Computed values

Compound  Symmetry  System  Functional  Remark  Change in work of separation per Mn solute atom vs. the undoped crystal, without surface relaxation [eV]  σ_max of the rigid traction–separation curve (estimated at the r²SCAN peak position) [GPa]  Relative change in peak traction compared with the pure crystal, estimated at the r2SCAN peak opening [%]
cubic Cu  Fm-3m  (100) cleavage with Mn replacing Cu atoms at the fracture plane, Mn areal density 3.92 nm⁻², i.e. 1 per 4 in-plane primitive cells, uncharged cell, interlayer spacing 1.79 Å at the cut  r2SCAN+rVV10 on r2SCAN geometries  not checked against measurements  -0.06  24.7  -2.4